Cd3Mg2STe4 in Imm2 by GGA-PBEsol → K_0 42 GPa